Calculated properties

## Mg5Cd2In5 (space group C2/m)
r2SCAN results
formation enthalpy: -0.08 eV atom⁻¹